Simulation summary

NbVC (niobium vanadium carbide) (space group No. 156); r²SCAN; computed band gap 0.0 eV